Computed values

SevenNet-l3i5 (machine-learned potential) predicts that Rb2Sn2O5 (space group P4/mmm) has a heat of formation of -1.46 eV/atom.
r2SCAN predicts that ordered In0.75Ga0.25P0.5As0.5 (space group P3m1) (remark: doubtful: it includes the strain energy of another functional's geometry) has a heat of formation of -0.37 eV/atom.
LDA gives Si4VW (space group C2/m) a heat of formation of -0.49 eV/atom.
PBEsol predicts that WMoO6 (space group P21/c) has a heat of formation of -2.07 eV/atom.
PBE predicts that Mn3Sn2Ta3 (space group P-6m2) has a heat of formation of 0.13 eV/atom.
PBE gives NbTi3Si4 (space group Pmmm) (remark: doubtful: it includes the strain energy of another functional's geometry) a heat of formation of -0.46 eV/atom.
PBE predicts that ordered Ga0.5Al0.5Sb0.75As0.25 (space group R3m) has a heat of formation of -0.19 eV/atom.
rev-vdW-DF2 gives SnGe2Sb2Te6 (space group R3m) a heat of formation of -0.13 eV/atom.
MACE-MPA-0+D3(BJ) (machine-learned potential) gives NaSbO3 (space group P4/mbm) a heat of formation of -1.80 eV/atom.
r2SCAN gives N2NbZr (space group R-3m) a heat of formation of -1.59 eV/atom.
PBE+D3(BJ) predicts that As2MgTl2 (space group R-3m) has a heat of formation of -0.04 eV/atom.
SevenNet-l3i5 (machine-learned potential) gives ordered GaP0.25As0.25Sb0.5 (space group Pm) a heat of formation of -0.24 eV/atom.
PBE gives ScPb2SbO6 (space group P4/mmm) a heat of formation of -1.77 eV/atom.
LDA gives B2NP (space group R3m) a heat of formation of -0.45 eV/atom.
LDA predicts that In2NP (space group R3m) has a heat of formation of -0.03 eV/atom.
PBE predicts that ordered Ga0.75Al0.25P0.5As0.5 (space group I2_12_12_1) has a heat of formation of -0.42 eV/atom.
PBE gives GaIn2Sb3 (space group Cm) (remark: doubtful: it includes the strain energy of another functional's geometry) a heat of formation of -0.11 eV/atom.
r2SCAN gives Al2AsSb (space group P3m1) a heat of formation of -0.39 eV/atom.
PBEsol predicts that ilmenite cadmium titanate (space group R-3) has a heat of formation of -2.37 eV/atom. Experimentally, CdTiO3 (R-3) has a formation enthalpy of -1186.6 kJ/mol (hexagonal, 298 K).
LDA predicts that GaIn2P2Sb (space group P3m1) has a heat of formation of -0.12 eV/atom.
LDA gives Mn2NiSSe2 (space group P3m1) (remark: doubtful: it includes the strain energy of another functional's geometry) a heat of formation of -0.19 eV/atom.
PBE predicts that FeGa4 (space group Im-3m) (remark: doubtful) has a heat of formation of -0.12 eV/atom.
MACE-MPA-0 (machine-learned potential) gives ordered Cd0.2Zn0.8O (space group Cm) a heat of formation of -1.47 eV/atom.
PBE predicts that ordered Li0.5K0.5Br (space group P4/mmm) has a heat of formation of -1.52 eV/atom.